Computed values

r2SCAN+rVV10 predicts that La2SnO (space group P4/nmm) has a density of 6.50 g/cm³, a formation energy with respect to competing phases of -10 meV/atom, a cohesive energy of 5.79 eV/atom and a Fermi-level density of states of 0.27 per eV per atom. r2SCAN gives Nb$_{36}$GaSi$_{23}$ (space group Pmm2, #25) a density of 7.06 g/cm³, a formation energy with respect to competing phases of 21 meV/atom, a cohesive energy of 6.39 eV/atom and a Fermi-level density of states of 0.63 per eV per atom. the study of adsorption in HSE06 (starting from r2SCAN's structures) gives the (211) surface of Nb$_{3}$Pd (space group Pm$\bar{3}$n, #223) a hybrid-DFT (HSE06) adsorption energy for *O of -2.949 eV. r2SCAN predicts that the (010) surface of Ti$_{10}$O$_{13}$ (space group C2/m, #12) has a r²SCAN adsorption energy of H of -0.23 eV.